First-principles data

Mg₂PdZn (P4/mmm, No. 123), [001] axis strained uniaxially by +0.5% | DFT (PBE) (remark: doubtful) | average Fermi velocity 9.450 10⁵ m/s
PdMg (R-3m, No. 166) | DFT (PBEsol) (remark: doubtful) | average Fermi velocity 8.741 10⁵ m/s
ordered Sn₀.₅Ge₀.₅ (P6₃/mmc, No. 194) | r2SCAN meta-GGA | average Fermi velocity 9.859 10⁵ m/s | structural energy difference relative to the Cm form 210.4 meV/atom
TaNbAsP (P3m1, No. 156), sheared by +1.2% between the [11-20] and [0001] axes | DFT (PBE) (remark: doubtful) | average Fermi velocity 2.916 10⁵ m/s
Ga3Li (Pm-3m), -2.4% biaxial strain in the (111) plane, other dimensions held | DFT-LDA (remark: doubtful) | average Fermi velocity 12.92 10⁵ m/s
Au₂CuSn (P4mm, No. 99) | DFT-LDA (remark: doubtful) | average Fermi velocity 9.361 10⁵ m/s
CoAg3 (Pmm2), -3% uniaxial strain along [100] | DFT (PBEsol) (remark: doubtful) | average Fermi velocity 2.811 10⁵ m/s
L12 PdAu₃ | DFT-LDA | average Fermi velocity 8.848 10⁵ m/s
PtBi (platinum monobismuthide) (Pm-3m, No. 221) | DFT-LDA (remark: doubtful) | average Fermi velocity 9.755 10⁵ m/s
simple cubic antimony, under 1 GPa | PBE+D3(BJ) | average Fermi velocity 16.28 10⁵ m/s | Hill shear modulus 26.57 GPa | isotropic Young's modulus in the Voigt–Reuss–Hill (VRH) scheme 70.63 GPa | elastic stiffness constant C11 171.6 GPa | elastic stiffness constant C12 17.48 GPa | elastic stiffness constant C44 10.49 GPa; vs experimental value: Sb (R-3m) at ambient pressure: Young's modulus 78 GPa (293 K); Sb (trigonal, R-3m) at ambient pressure: shear modulus 20 GPa
In₂NAs (R3m, No. 160) | DFT (PBEsol) (remark: doubtful) | average Fermi velocity 3.782 10⁵ m/s
L12 CuPt₃ | DFT (PBEsol) (remark: doubtful) | average Fermi velocity 4.034 10⁵ m/s
NiCu (C2/m, No. 12), uniaxially strained by +2.4% along [010], zero transverse strain | DFT-LDA | average Fermi velocity 2.319 10⁵ m/s | ΔE vs. the undeformed cell 5.935 meV/atom | uniaxial tensile stress (negative in compression) 7.579 GPa
TiWN₂ (P4/mmm, No. 123), using the TiNbN₂ cell parameters | r2SCAN meta-GGA (remark: doubtful) | average Fermi velocity 6.230 10⁵ m/s
Au₃As (Pm-3m, No. 221) | DFT (PBEsol) (remark: doubtful) | average Fermi velocity 8.903 10⁵ m/s
ordered Hf₀.₅Ti₀.₅Si (Cmmm, No. 65) | DFT (PBEsol) (remark: doubtful) | average Fermi velocity 4.046 10⁵ m/s